crystal, system, theory, remark, enthalpy of mixing from the two-dimensional end members MgZnBr4 and MgZnCl4 of the same structure type [meV/atom]
MgZnBrCl3, two-dimensional (2D) nanosheet, PBEsol+D3(BJ), doubtful: it includes the strain energy of another functional's geometry, -1.688